DD-r2SCAN run on 4H-SiC, silicon vacancy, global-minimum configuration found for each charge state (remark: the spin is unsure; not checked against measurements) finished: algebraically smallest eigenvalue of Pij, the elastic dipole tensor, in the 0 charge state (positive if the crystal expands) = 3.6 eV, median of the three elastic dipole tensor eigenvalues for the defect with charge 0 (positive when the crystal tends to expand) = 5.7 eV, elastic dipole tensor, max. principal value (q = 0, > 0 for expansion) = 6.5 eV
DFT (r2SCAN) run on InGaZnO4 (indium gallium zinc oxide) [P2/m, #10], technetium at the gallium position, ordered-cation model, ground-state structure for each q (remark: the supercell may bias an open shell's anisotropy; not checked against measurements) finished: algebraically smallest eigenvalue of Pij, the elastic dipole tensor, in the 0 charge state (positive if the crystal expands) = 5.5 eV, median of the three elastic dipole tensor eigenvalues for the defect with charge 0 (positive when the crystal tends to expand) = 6.7 eV, elastic dipole tensor, max. principal value (q = 0, > 0 for expansion) = 11.7 eV
DFT (PBEsol) run on β-Ga2O3 [C2/m], interstitial Ca, in the lowest form on its migration path (remark: a rival form or path lies close; not checked against measurements) finished: lowest principal elastic dipole moment at charge +2 and EF = Ev (positive sign: defect expands the lattice) = 12.7 eV, intermediate principal value of the force dipole tensor (elastic dipole, positive for dilation of the crystal) in the +2 charge state, EF at the valence band top = 15.6 eV, highest principal component of the elastic dipole tensor, P_max (charge state +2, Fermi level at the valence band maximum, positive for expansion of the host) = 29.5 eV
hybrid DFT (HSE06) run on α-Al2O3, aluminum vacancy, global-minimum configuration found for each charge state (remark: not checked against measurements) finished: lowest principal elastic dipole moment at charge -3 and EF = Ev (positive sign: defect expands the lattice) = -0.6 eV, intermediate principal value of the force dipole tensor (elastic dipole, positive for dilation of the crystal) in the -3 charge state, EF at the valence band top = 16.9 eV, highest principal component of the elastic dipole tensor, P_max (charge state -3, Fermi level at the valence band maximum, positive for expansion of the host) = 16.9 eV
hybrid DFT (HSE06) run on monoclinic HfO2 [P21/c], Se on O's site, in its lowest form at each charge (remark: not checked against measurements) finished: lowest principal elastic dipole moment at charge +2 and EF = Ev (positive sign: defect expands the lattice) = 9.4 eV, intermediate principal value of the force dipole tensor (elastic dipole, positive for dilation of the crystal) in the +2 charge state, EF at the valence band top = 14.0 eV, highest principal component of the elastic dipole tensor, P_max (charge state +2, Fermi level at the valence band maximum, positive for expansion of the host) = 21.6 eV
DFT (r2SCAN) run on zinc-blende GaP [F-43m], interstitial Cl, in the lowest form on its migration path (remark: a rival form or path lies close; not checked against measurements) finished: lowest principal elastic dipole moment at charge +1 and EF = Ev (positive sign: defect expands the lattice) = 7.2 eV, intermediate principal value of the force dipole tensor (elastic dipole, positive for dilation of the crystal) in the +1 charge state, EF at the valence band top = 7.3 eV, highest principal component of the elastic dipole tensor, P_max (charge state +1, Fermi level at the valence band maximum, positive for expansion of the host) = 26.1 eV
DFT (r2SCAN) run on m-ZrO2, manganese at the zirconium position, global-minimum configuration found for each charge state (remark: the supercell may bias an open shell's anisotropy; not checked against measurements) finished: lowest principal elastic dipole moment at charge -2 and EF = Ev (positive sign: defect expands the lattice) = 1.0 eV, intermediate principal value of the force dipole tensor (elastic dipole, positive for dilation of the crystal) in the -2 charge state, EF at the valence band top = 1.1 eV, highest principal component of the elastic dipole tensor, P_max (charge state -2, Fermi level at the valence band maximum, positive for expansion of the host) = 9.4 eV
DFT (r2SCAN) run on wurtzite GaN [P63mc, #186], fluorine–boron complex (F_{i}–B_{Ga}), global-minimum configuration found for each charge state (remark: not checked against measurements) finished: lowest principal elastic dipole moment at charge -1 and EF = Ev (positive sign: defect expands the lattice) = -7.5 eV, intermediate principal value of the force dipole tensor (elastic dipole, positive for dilation of the crystal) in the -1 charge state, EF at the valence band top = -7.5 eV, highest principal component of the elastic dipole tensor, P_max (charge state -1, Fermi level at the valence band maximum, positive for expansion of the host) = 23.3 eV
DD-r2SCAN run on bixbyite In2O3, lead at the indium position, global-minimum configuration found for each charge state (remark: not checked against measurements) finished: lowest principal elastic dipole moment at charge +1 and EF = Ev (positive sign: defect expands the lattice) = 2.7 eV, intermediate principal value of the force dipole tensor (elastic dipole, positive for dilation of the crystal) in the +1 charge state, EF at the valence band top = 2.9 eV, highest principal component of the elastic dipole tensor, P_max (charge state +1, Fermi level at the valence band maximum, positive for expansion of the host) = 3.4 eV
DD-r2SCAN run on β-Si3N4 [P63/m, #176], silicon–boron complex (Si_{N}–B_{Si}), global-minimum configuration found for each charge state (remark: not checked against measurements) finished: lowest principal elastic dipole moment at charge +2 and EF = Ev (positive sign: defect expands the lattice) = -11.1 eV, intermediate principal value of the force dipole tensor (elastic dipole, positive for dilation of the crystal) in the +2 charge state, EF at the valence band top = 7.3 eV, highest principal component of the elastic dipole tensor, P_max (charge state +2, Fermi level at the valence band maximum, positive for expansion of the host) = 25.6 eV
DFT (PBEsol) run on wurtzite AlN, vacancy–yttrium complex (V_{Al}–Y_{Al}), at the lowest point of the migration energy curve (remark: a rival form or path lies close; not checked against measurements) finished: lowest principal elastic dipole moment at charge -3 and EF = Ev (positive sign: defect expands the lattice) = -12.7 eV, intermediate principal value of the force dipole tensor (elastic dipole, positive for dilation of the crystal) in the -3 charge state, EF at the valence band top = 38.4 eV, highest principal component of the elastic dipole tensor, P_max (charge state -3, Fermi level at the valence band maximum, positive for expansion of the host) = 40.4 eV
DFT (r2SCAN) run on BN [F-43m, #216], hydrogen–hydrogen complex (H_{i}–H_{i}), global-minimum configuration found for each charge state (remark: the pair may not be bound; not checked against measurements) finished: lowest principal elastic dipole moment at charge +2 and EF = Ev (positive sign: defect expands the lattice) = 11.3 eV, intermediate principal value of the force dipole tensor (elastic dipole, positive for dilation of the crystal) in the +2 charge state, EF at the valence band top = 21.7 eV, highest principal component of the elastic dipole tensor, P_max (charge state +2, Fermi level at the valence band maximum, positive for expansion of the host) = 28.4 eV
DD-r2SCAN run on MgO [Fm-3m], Os on Mg's site, in its lowest form at each charge (remark: the supercell may bias an open shell's anisotropy; not checked against measurements) finished: lowest principal elastic dipole moment at charge +2 and EF = Ev (positive sign: defect expands the lattice) = 5.0 eV, intermediate principal value of the force dipole tensor (elastic dipole, positive for dilation of the crystal) in the +2 charge state, EF at the valence band top = 6.2 eV, highest principal component of the elastic dipole tensor, P_max (charge state +2, Fermi level at the valence band maximum, positive for expansion of the host) = 6.2 eV
DFT (r2SCAN) run on wurtzite ZnO [P63mc, #186], hydrogen–nitrogen complex (H_{i}–N_{O}), global-minimum configuration found for each charge state (remark: not checked against measurements) finished: algebraically smallest eigenvalue of Pij, the elastic dipole tensor, in the 0 charge state (positive if the crystal expands) = -0.3 eV, median of the three elastic dipole tensor eigenvalues for the defect with charge 0 (positive when the crystal tends to expand) = 3.7 eV, elastic dipole tensor, max. principal value (q = 0, > 0 for expansion) = 4.4 eV
RPBE run on C54 TiSi2 [Fddd], Ru on Ti's site next to a vacancy of Ti, in the lowest form on its migration path (remark: a rival form or path lies close; not checked against measurements) finished: lowest eigenvalue of the elastic dipole tensor (positive for lattice expansion) = -11.7 eV, P2, elastic dipole tensor eigenvalue with P1 ≤ P2 ≤ P3 (positive for expansion) = -8.6 eV, P1 (elastic dipole principal values ordered P1 ≥ P2 ≥ P3, positive for dilatation of the crystal) = -5.1 eV
DFT (r2SCAN) run on diamond cubic Si [Fd-3m, #227], yttrium at a substitutional site, global-minimum configuration found for each charge state finished: lowest principal elastic dipole moment at charge +1 and EF = Ev (positive sign: defect expands the lattice) = 3.1 eV, intermediate principal value of the force dipole tensor (elastic dipole, positive for dilation of the crystal) in the +1 charge state, EF at the valence band top = 6.2 eV, highest principal component of the elastic dipole tensor, P_max (charge state +1, Fermi level at the valence band maximum, positive for expansion of the host) = 11.4 eV